Calculated properties

Mn3CoIr12 (P4/mmm), 193Ir Mössbauer spectrum
functional: r²SCAN
mean isomer shift against Ir metal: 0.45 mm/s